Computed values

formula  symmetry  case  theory  remark  result
hexagonal wurtzite Al$_{0.67}$Sc$_{0.33}$N(0001) slab between the Ti-terminated (111) surfaces of two TiN electrodes shorted together  -  8 cation planes thick, ordered alloy with zigzag chains of the rarer cation, rock-salt TiN strained to fit the film, abrupt single-domain model, polarized from bottom to top, with one added N atom in the layer of cation plane 2 from the bottom, one per 55 Å², neutral cell, planes counted from the interface that the polarization points away from  r2SCAN+rVV10  not checked against measurements; the electrode is strained by up to 5.6%  local density of states at the Fermi energy in cation plane 1 0.079 per eV per cation; local density of states at the Fermi energy in cation plane 2 0.0045 per eV per cation; local density of states at the Fermi energy in cation plane 3 0.00068 per eV per cation; local density of states at the Fermi energy in cation plane 4 8.9e-05 per eV per cation; local density of states at the Fermi energy in cation plane 5 0.00021 per eV per cation; local density of states at the Fermi energy in cation plane 6 0.00099 per eV per cation
surface reaction N$_{2}$H$_{4}$(ads) → 2 NH$_{2}$(ads) on Rh(111) with PF$_{3}$ preadsorbed at a coverage of 3.0 nm⁻²  -  lateral cell area: 1.01 nm²  optB88-vdW//rev-vdW-DF2  the same calculation in rev-vdW-DF2 missed its lab check on clean surfaces' barriers; any barrier to entering the layer is left out  E$_{TS}$ relative to the gas-phase reactant -1.35 eV
interstitial hydrogen in amorphous indium tungsten oxide (In:W = 5:1)  -  sample #2 (165 atoms), Fermi level at the CBM, relative to ½H$_{2}$  HSE06 (relaxed in HSE06)  a learned potential made the glass; not checked against measurements  formation energy at the most stable site in charge state +1 -1.04 eV; ΔE$_{f}$(q = -1) at the lowest-energy site, with q = -1 limited to the hydride 0.35 eV
amorphous indium-zinc oxide (1:3 In:Zn)  -  O atom (bonded to 1 In and 3 Zn; 3.03 Å from the defect) at interstitial H (charge +1; as a hydroxyl; nearest metals Zn at 2.4 Å, In at 2.5 Å, Zn at 2.5 Å, In at 2.6 Å and Zn at 3.0 Å)  DFT (r2SCAN)  not checked against measurements; a learned potential made the glass; without the cell's charged background, about 0.2 eV higher per unit of positive charge; with the core hole its sign may differ  initial-state chemical shift of the O 1s binding energy from its mean in the defect-free film 0.19 eV; change in the atom's initial-state O 1s binding energy on introducing the defect 0.09 eV
perovskite SrTiO3 with 4 Ba for Sr and 4 Hf for Ti in 8 formula units  -  one quasi-random cell, stress-free, space group Cc, pseudocubic axes a ≤ b ≤ c, single domain at 0 K and fixed strain  DFT-LDA  the same calculation in r2SCAN+rVV10 missed its lab check; seems to include a switch that may be irreversible; the cell is polar, so this may be a frozen ferroelectric's response; omits the quantum motion that keeps real SrTiO3 non-polar  relative permittivity ε$_{r}$ in the a direction from the D–E chord between ±1 MV/cm 131; ΔP$_{a}$ at E = 1 MV/cm (stiffer polarity) 4.93 μC/cm²; a-axis stored energy density U at 1 MV/cm for the stiffer polarity 2.40 J/cm³; field-induced polarization along a at 1 MV/cm (softer sense) 18.05 μC/cm²; W$_{st}$ (1 MV/cm, E ∥ a, softer sense) 6.48 J/cm³
gas-phase ion-pair formation e⁻ + B(NH2)(NHtBu)2 → B(NHtBu)2⁺ + NH2⁻ + e⁻  -  -  ωB97M-V//ωB97X-D3(BJ)  not checked against measurements  0 K thermochemical threshold energy 9.26 eV
reaction Ru(EtCp)(dmpd)* → Ru(cyclo[C(CH2CH3)CCHCHCH])(dmpd)* + H* on Ru(10-15) precovered with 5.9 O per nm²  -  1.69 nm² cell, dmpd: 2,4-dimethylpentadienyl  RPBE//rev-vdW-DF2  the layer rearranges into a higher form than its reference, and a lower one may exist; the search may have missed a lower arrangement of the layer  activation barrier relative to the adsorbed reactant 1.22 eV; E$_{TS}$ relative to the gas-phase reactant 0.86 eV
reaction Co(acac)2(g) + 6 O2(g) → Co(s) + 6 CO2(g) + 4 CO(g) + 7 H2(g)  -  acac: acetylacetonate  ωB97M(2) with measured sublimation enthalpies  the same calculation in ωB97M-V missed its lab check  ΔH_298K for the reaction -20.57 eV
beta-gallium(III) oxide  -  Ge substitutional on Ga next to a Fe substitutional on Ga, charge +1, spin 5/2, on the Ga site with 4 O at a mean 1.84 Å and the Ga site with 6 O at a mean 2.00 Å, about C1 symmetry, nucleus: Fe with 6 O at 1.93 to 2.22 Å, part of the defect and with the most spin  r2SCAN on HSE06 geometries  transition-metal guests' couplings missed their lab check; the orbital term is left out, and may be large  ⁵⁷Fe isotropic HFC constant -16.4 MHz; anisotropic ⁵⁷Fe hyperfine coupling constant b (A∥ = a + 2b) 0.14 MHz
monoclinic P21/c HfO$_{2}$ co-doped with Si (6.25%) and Ti (6.25%) on the cation sublattice  -  zero pressure, one Hf$_{28}$Si$_{2}$Ti$_{2}$O$_{64}$ SQS  HSE06 on r2SCAN+rVV10 geometries  not checked against measurements; the polar phase is strongly distorted; a more distorted form of the stress-free monoclinic phase is lower  ΔE$_{HOMO}$ relative to the polar Pca2_1 phase, aligned at the anions 0.08 eV; conduction band edge relative to that of the polar Pca21 phase, with levels aligned at the anions 0.04 eV
substitutional Al on an In site near the amorphous Al$_{2}$O$_{3}$/amorphous In$_{3}$GaZn$_{2}$O$_{8}$ interface  -  interface 1, depth 0.1 Å into a-Al$_{2}$O$_{3}$, 5 oxygen neighbors  TASK  one site in one model; involves a charge at which the stack's own anions bond to each other; the same calculation in HSE06 missed its lab check  effective correlation energy U for defect charge q = +1 -0.06 eV
tantalum mononitride  P$\bar{6}$m2  Ge diffusion by exchange with a vacancy, occupying the N lattice site, associated with a missing N atom  optB86b-vdW on r2SCAN geometries  not checked against measurements; may not be converged with the cell's size  impurity–vacancy binding energy (positive if attractive) 0.50 eV
fluorinated (110) face of rutile-phase SnO$_{2}$ carrying 9.3 fluorine atoms per square nanometer  -  reaction Sn(tfac)2* + F* + Htfac(g) → Sn(tfac)3* + HF(g) (tfac = trifluoroacetylacetonate) at a top Sn atom (originally bonded to 5 O and 1 F), A = 1.29 nm² per surface cell  r2SCAN+rVV10  not checked against measurements; a state may be metastable; crowded by its periodic images; sensitive to the slab's thickness  reaction energy for uptake of the ligand -0.08 eV
amorphous In-Ga-Zn-O (In:Ga:Zn = 2:1:3)  -  O atom (bonded to 1 In and 3 Zn; 3.71 Å from the defect) at interstitial H (charge -1; as H on metal; nearest metals Zn at 1.9 Å, In at 1.9 Å, Zn at 2.1 Å, Zn at 2.2 Å and In at 3.4 Å)  LAK on r2SCAN geometries  such values missed their lab check; a learned potential made the glass; usually not the lowest form at this charge; includes a lasting rearrangement of the glass; the sign means little, as η is near 1  C_Q (e²qQ/h) of ¹⁷O 1.63 MHz
the aqueous cleavage of the Ge-H bond of GeH(SiH3)2-H (a cluster model of SiGe) by acid hydrolysis with H3O⁺  -  3 further explicit waters, etchant at 1 mol/L, direct path with no adduct  ωB97M-V/SMD//B3LYP-D4  this method missed its lab check  Gibbs free energy of association of the separated reactants into the reactant complex at 25 °C 35.0 kJ/mol; G(TS) − ΣG(isolated reactants) at 25 °C for Ge–O formation and Ge–H scission with transfer of 2 H 148.3 kJ/mol; Gibbs free energy of the product complex relative to the separated reactants at 25 °C 34.6 kJ/mol
amorphous SiO$_{2}$ surface model (OH coverage = 4.1 nm⁻²)  -  band of the Si-O stretch of O bonded to Hf and Si (mixed with the Si-O stretch of OH bonded to Si; one mode per cell) at the reacting site before the step O-H* + O-Hf(C5H5)(NMe2)2* → (O)2Hf(C5H5)(NMe2)* + HNMe2 (earlier: HfCp(NMe2)3 binds at O-H and loses NMe2 as HNMe2), A$_{cell}$ = 1.5 nm²  DFT (PBEsol)  such values missed their lab check in r2SCAN+rVV10; one small patch, and a learned potential made the glass  band position (harmonic approximation) 957 cm^-1